Relaxed structures from a DFT study of Al on Si's site next to B on Si's site in HfSiO4 (I41/amd)

They can include metastable forms, forms that only their symmetry keeps from distorting, and reference structures, such as a clean host or a free molecule. Many lattices were held, and may come from another functional. Learned potentials proposed many of the starting structures, and made any amorphous part.

A supercell with the defect (1 Al, 1 B, 30 Hf, 120 O and 28 Si atoms, charge -1, net moment 1 μB), relaxed in HSE06:
180
Lattice="9.8718 3.2906 8.9562 3.2906 -9.8718 -8.9562 -3.2906 9.8718 -8.9562" pbc="T T T"
O 0.011 0.429 -16.757
Si 0.02 1.641 -15.669
O 1.211 -1.647 -15.266
O 1.237 1.645 -14.593
Hf 3.36 1.647 -14.216
O 3.32 -0.427 -13.779
O 0.001 3.72 -13.099
Si 3.295 -1.64 -12.698
Hf 0.02 1.643 -12.692
O 2.078 -4.933 -12.278
O 2.085 1.641 -12.279
O 4.511 1.656 -12.307
O 4.487 -1.651 -11.594
O 2.071 -1.638 -11.624
Si 3.288 -4.939 -11.193
Si 3.304 1.644 -11.211
Hf -0.008 4.933 -11.2
O -0.002 0.424 -10.776
O 0.001 2.854 -10.783
O 6.581 2.868 -10.776
O 6.579 0.429 -10.74
O 3.29 -6.153 -10.111
O 3.286 -3.725 -10.11
O 3.306 0.433 -10.123
O 3.305 2.856 -10.125
Hf 3.293 -8.231 -9.704
Hf 3.296 -1.647 -9.709
Si 0 1.642 -9.7
Si 6.581 1.655 -9.699
Hf 3.292 4.927 -9.71
O 1.206 -1.641 -9.303
O 5.354 -1.647 -9.275
O -1.218 4.928 -9.298
O 1.211 4.931 -9.296
O 5.369 4.934 -9.288
O 5.366 -4.946 -8.602
O 1.219 1.648 -8.627
O 5.369 1.661 -8.608
O 7.793 1.661 -8.608
O -1.226 8.224 -8.639
Hf 3.287 -4.938 -8.201
Si 6.575 -1.645 -8.206
Hf 3.297 1.639 -8.213
Si -0.005 4.929 -8.216
Si 6.586 4.931 -8.21
O 3.3 -7.018 -7.797
O 3.279 -2.86 -7.794
O 3.28 -0.432 -7.797
O 3.292 3.706 -7.794
O 3.293 6.111 -7.815
O 6.574 -2.856 -7.118
O 6.574 -0.431 -7.119
O 0 3.718 -7.133
O 6.585 3.723 -7.122
O -0.011 6.142 -7.139
O 6.594 6.144 -7.133
Hf 6.581 -4.932 -6.707
Si 3.271 -1.646 -6.713
Hf 0.004 1.646 -6.716
Hf 6.58 1.648 -6.712
Si 3.295 4.915 -6.706
Hf 0.023 8.223 -6.747
O 2.036 8.207 -6.425
O 4.54 8.209 -6.423
O 2.077 -4.942 -6.306
O 4.506 -4.934 -6.298
O 2.077 1.649 -6.305
O 4.504 1.645 -6.301
O 8.655 1.644 -6.302
O 2.052 -1.643 -5.638
O 4.489 -1.644 -5.631
O 8.65 -1.643 -5.629
O 2.075 4.935 -5.638
O 4.513 4.935 -5.634
O 8.673 4.931 -5.633
Si 3.286 -4.938 -5.225
Hf 6.571 -1.635 -5.209
Si 9.875 1.646 -5.23
Si 3.289 1.653 -5.222
Hf 0.004 4.941 -5.225
Hf 6.587 4.938 -5.218
Al 3.288 8.231 -5.231
O 6.587 -6.143 -4.817
O 6.575 -3.71 -4.798
O -0.005 0.434 -4.821
O 6.578 0.439 -4.799
O 0.002 2.861 -4.814
O 6.585 2.861 -4.804
O 0.005 7.012 -4.817
O 6.577 7.008 -4.811
O 3.29 -3.724 -4.147
O 9.87 -3.708 -4.145
O 3.289 0.433 -4.148
O 9.867 0.435 -4.146
O 3.291 2.859 -4.136
O 9.874 2.858 -4.145
O 3.288 9.482 -4.054
O 3.291 6.971 -4.046
Si 6.58 -4.934 -3.73
Hf 3.265 -1.644 -3.74
Hf 9.869 -1.644 -3.732
Si 0 1.644 -3.736
Si 6.582 1.653 -3.715
Hf 3.296 4.975 -3.696
Si 6.574 8.228 -3.738
O 1.197 -1.65 -3.33
O 5.358 -1.614 -3.296
O 7.786 -1.613 -3.294
O 1.212 4.926 -3.312
O 5.382 4.916 -3.302
O 7.807 4.926 -3.306
O 5.364 -4.944 -2.652
O 1.214 1.643 -2.655
O 7.798 8.227 -2.664
O 7.792 -4.931 -2.648
O 5.37 1.656 -2.633
O 7.796 1.656 -2.635
O 5.382 8.218 -2.634
Hf 3.29 8.236 -2.264
Hf 9.875 -4.949 -2.244
Si 6.571 -1.613 -2.206
Hf 3.292 1.648 -2.25
Hf 9.874 1.643 -2.248
Si 6.594 4.933 -2.222
O 3.268 -2.862 -1.844
O 9.886 -2.861 -1.84
O 3.26 -0.427 -1.845
O 9.893 -0.428 -1.84
O 3.301 3.709 -1.799
O 3.296 6.142 -1.774
O 6.574 -2.86 -1.16
O 6.563 10.302 -1.166
O 6.577 -0.412 -1.091
O 6.59 3.718 -1.125
O 6.589 6.14 -1.143
Si 3.271 -1.644 -0.77
Si 9.883 -1.646 -0.765
Hf 6.583 1.684 -0.693
Si 3.296 4.923 -0.719
Hf 6.568 8.213 -0.745
O 11.092 -4.94 -0.334
O 2.088 1.647 -0.342
O 4.526 1.614 -0.305
O 8.641 1.615 -0.308
O 4.506 8.224 -0.317
O 4.497 -1.638 0.282
O 8.657 -1.638 0.285
O 11.089 -1.648 0.324
O 8.661 4.925 0.342
O 4.509 4.912 0.364
Si 3.292 1.647 0.748
Si 9.874 1.647 0.746
Hf 6.577 11.51 0.745
Hf 6.578 -1.719 0.781
Hf 6.584 4.883 0.796
O 6.578 6.995 1.17
O 6.577 9.431 1.159
O 6.583 2.803 1.258
O 6.581 0.515 1.356
O 3.286 0.433 1.821
O 9.878 0.434 1.821
O 3.28 2.864 1.822
O 9.885 2.867 1.815
Hf 9.843 -1.65 2.214
Si 6.575 8.216 2.241
B 6.581 1.807 2.335
O 5.366 4.947 2.668
O 7.799 4.946 2.662
O 5.438 1.708 3.226
O 7.725 1.706 3.226
O 7.791 8.227 3.321
Hf 9.801 1.645 3.698
Si 6.584 4.941 3.743
O 9.84 -0.431 4.135
O 6.585 3.745 4.83
Hf 6.581 1.617 5.164
O 8.647 1.654 5.606
O 8.663 4.942 6.305
Si 9.855 1.641 6.702
O 9.856 2.857 7.786
